DFT results

At the SevenNet-0 (machine-learned potential) level, SnPbGe3Si3 (Pm) shows a lowest zone-center optical phonon frequency (negative if imaginary) of 39.04 cm^-1.

At the PBEsol level, SbRuF6 (R-3) shows a c13 of 18.46 GPa, a c33 of 50.48 GPa, a c44 of 33.79 GPa, a highest spin moment of any atom of 0.677 μ_B, a Hill-averaged Poisson ratio of 0.118 and an isotropic aggregate V_P of 2.845 km s⁻¹.

According to PBEsol, InZr₄ (I4/m, no. 87) has a near-Fermi-level density of states (DOS, window half-width ≈ 0.4 eV) of 1.132 states/eV per atom and a highest Gamma-point phonon wavenumber of the calculated cell of 199.1 cm^-1.

According to PBEsol, NaTe (P-1) (remark: doubtful: two programs disagree under PBEsol) has a low-frequency dielectric constant of 19.7.

According to r2SCAN-L, Si₄Ta₄TiZr₃ (I4mm, no. 107) has a formation energy of -0.62 eV atom⁻¹.

According to PBEsol, B₂HfNi₂ (I4/mmm, no. 139) (remark: without LO-TO splitting) has an ω_max(Γ) of 718 cm^-1.

According to PBEsol, RbSrTlCl6 (P312) has an atomic volume of 34.5 Å^3/atom.

According to r2SCAN, Ir₂La₂Ni (Immm, no. 71) (+3% biaxial strain in the (001) plane) (remark: without LO-TO splitting) has an ω_max(Γ) of 193 cm^-1.

According to PBEsol, In2AlP2As (Cm) has a harmonic mean of the directional hole effective masses of 0.160 mₑ, a Hill shear modulus of 33.77 GPa, a Hill-averaged Young's modulus of 86.97 GPa, a highest Gamma-point phonon wavenumber of the calculated cell of 402.5 cm^-1, a Hill-averaged Poisson ratio of 0.288 and a Vickers hardness H_V from an empirical formula of 5.099 GPa.

According to r2SCAN, In₃S₂Te₂ (C2/m, no. 12) has a v_t (polycrystal) of 1.926 km s⁻¹ and a θ_D^el of 213.8 K.

At the PBEsol level, hexagonal Mn₃Sn (remark: without LO-TO splitting) shows an ω_max(Γ) of 289 cm^-1.

According to HSE06, Al₃AsGaSb₃ (P3m1, no. 156) (+2.4% uniaxial strain along [0001]) has a computed energy band gap of 0.26 eV.

At the HSE06 level, Al₂InN₅Sc₂ (R-3m, no. 166) shows a computed lowest direct band-gap energy E_dir of 2.862 eV.

According to PBEsol, C₂HfSi (P3m1, no. 156) (-1% uniaxial strain along [0001]) has a total energy per atom referenced to zero strain of 0.625 meV per atom and a uniaxial stress (+ tensile, − compressive) of -1.381 GPa.

At the DD-r2SCANH level, Zn4SbPN6 (Cm) shows a computed lowest direct band-gap energy E_dir of 3.267 eV.

At the HSE06 level, CdHg₂STe₃Zn (Amm2, no. 38) shows an average electron effective mass of 0.07 mₑ.